anatase TiO2 with 1 Zn for Ti and 2 Sb for Ti in 8 formula units, lowest arrangement found, stress-free
functional: DFT-LDA
remark: the same calculation in r2SCAN+rVV10 missed its lab check; these methods wrongly put other TiO2 phases below rutile
total energy referenced to the rutile polymorph: 79.0 meV per formula unit

anatase TiO₂ co-doped with 1 Sb on Ti and 1 N on O sites per 8 formula units, lowest in energy of the arrangements tried, cell shape and volume relaxed
functional: HSE06 on r2SCAN+rVV10 geometries
remark: the same calculation in r2SCAN+rVV10 missed its lab check; these methods wrongly put other TiO2 phases below rutile
total energy referenced to the rutile polymorph: -49.0 meV per formula unit

anatase TiO2 with 4 Al for Ti and 2 O vacancies in 8 formula units, lowest arrangement found, stress-free
functional: r2SCAN+rVV10
remark: this method missed its lab check; the rutile cell is probably only metastable; the anatase cell is probably only metastable; the anatase cell is partly reconstructed; these methods wrongly put other TiO2 phases below rutile
total energy referenced to the rutile polymorph: -222.1 meV per formula unit

anatase TiO2 with 1 Mg for Ti and 2 Ta for Ti in 8 formula units, lowest arrangement found, stress-free
functional: HSE06 on r2SCAN+rVV10 geometries
remark: the same calculation in r2SCAN+rVV10 missed its lab check; these methods wrongly put other TiO2 phases below rutile
total energy referenced to the rutile polymorph: -70.8 meV per formula unit

anatase cell of 8 TiO₂ units with indium replacing 1 of the titanium atoms and 1 H in the interstices, lowest in energy of the arrangements tried, cell shape and volume relaxed
functional: DFT-LDA
remark: the same calculation in r2SCAN+rVV10 missed its lab check; these methods wrongly put other TiO2 phases below rutile
total energy referenced to the rutile polymorph: 17.3 meV per formula unit

brookite TiO2 with 1 Ce for Ti in 8 formula units, stress-free
functional: r2SCAN+rVV10
remark: this method missed its lab check; these methods wrongly put other TiO2 phases below rutile; the brookite cell's phonons weren't tested
total energy referenced to the rutile polymorph: -45.8 meV per formula unit

α-PbO2-type TiO2 with 2 Sc for Ti and 1 O vacancy in 8 formula units, lowest arrangement found, stress-free
functional: HSE06 on r2SCAN+rVV10 geometries
remark: the same calculation in r2SCAN+rVV10 missed its lab check; the α-PbO2-type cell is partly reconstructed; these methods wrongly put other TiO2 phases below rutile; the α-PbO2-type cell's phonons weren't tested
total energy referenced to the rutile polymorph: 33.5 meV per formula unit

brookite TiO2 with 1 Al for Ti and 1 Cl for O in 8 formula units, lowest arrangement found, stress-free
functional: HSE06 on r2SCAN+rVV10 geometries
remark: the same calculation in r2SCAN+rVV10 missed its lab check; these methods wrongly put other TiO2 phases below rutile; the brookite cell's phonons weren't tested
total energy referenced to the rutile polymorph: -35.2 meV per formula unit

16-formula-unit brookite TiO₂ cell containing 2 Dy in place of Ti and 1 vacant O site, lowest in energy of the arrangements tried, cell shape and volume relaxed
functional: DFT-LDA
remark: the same calculation in r2SCAN+rVV10 missed its lab check; the rutile cell is partly reconstructed; the rutile cell can't hold a distortion that may lower it; the brookite cell is partly reconstructed; these methods wrongly put other TiO2 phases below rutile; the brookite cell's phonons weren't tested
total energy referenced to the rutile polymorph: -37.7 meV per formula unit

brookite TiO2 with 4 Hf for Ti in 8 formula units, one quasi-random cell, stress-free
functional: HSE06 on r2SCAN+rVV10 geometries
remark: the same calculation in r2SCAN+rVV10 missed its lab check; these methods wrongly put other TiO2 phases below rutile; the brookite cell's phonons weren't tested
total energy referenced to the rutile polymorph: -43.4 meV per formula unit

brookite TiO2 with 2 Sr for Ti and 2 O vacancies in 8 formula units, lowest in energy of the arrangements tried, cell shape and volume relaxed
functional: HSE06 on r2SCAN+rVV10 geometries
remark: the same calculation in r2SCAN+rVV10 missed its lab check; the rutile cell is probably only metastable; the rutile cell is partly reconstructed; functionals give different forms of the rutile cell; the brookite cell is probably only metastable; the brookite cell is partly reconstructed; these methods wrongly put other TiO2 phases below rutile; the brookite cell's phonons weren't tested
total energy referenced to the rutile polymorph: -133.5 meV per formula unit

α-PbO₂-type polymorph of TiO₂ with 2 substitutional Zr (Ti site) per 8 TiO₂ units, single SQS, relaxed to zero stress
functional: HSE06 on r2SCAN+rVV10 geometries
remark: the same calculation in r2SCAN+rVV10 missed its lab check; these methods wrongly put other TiO2 phases below rutile; the α-PbO2-type cell's phonons weren't tested
total energy referenced to the rutile polymorph: -39.0 meV per formula unit

TiO₂:Ga,W (α-PbO₂ type, 2 Ga_Ti + 1 W_Ti per 8 f.u.), lowest in energy of the arrangements tried, cell shape and volume relaxed
functional: DFT-LDA
remark: the same calculation in r2SCAN+rVV10 missed its lab check; these methods wrongly put other TiO2 phases below rutile; the α-PbO2-type cell's phonons weren't tested
total energy referenced to the rutile polymorph: -37.5 meV per formula unit

anatase TiO₂ co-doped with 1 Gd on Ti and 1 F on O sites per 8 formula units, lowest in energy of the arrangements tried, cell shape and volume relaxed
functional: DFT-LDA
remark: the same calculation in r2SCAN+rVV10 missed its lab check; these methods wrongly put other TiO2 phases below rutile
total energy referenced to the rutile polymorph: -73.4 meV per formula unit

α-PbO2-type TiO2 with 1 Nd for Ti and 1 F for O in 8 formula units, lowest arrangement found, stress-free
functional: DFT (PBEsol)
remark: the same calculation in r2SCAN+rVV10 missed its lab check; the rutile cell is partly reconstructed; the α-PbO2-type cell is partly reconstructed; these methods wrongly put other TiO2 phases below rutile; the α-PbO2-type cell's phonons weren't tested
total energy referenced to the rutile polymorph: -24.1 meV per formula unit

α-PbO₂-type TiO₂ with 1 Ca substituted for Ti and 1 O vacancy per 16 formula units, lowest in energy of the arrangements tried, cell shape and volume relaxed
functional: DFT-LDA
remark: the same calculation in r2SCAN+rVV10 missed its lab check; the rutile cell can't hold a distortion that may lower it; the α-PbO2-type cell is partly reconstructed; these methods wrongly put other TiO2 phases below rutile; the α-PbO2-type cell's phonons weren't tested
total energy referenced to the rutile polymorph: -52.3 meV per formula unit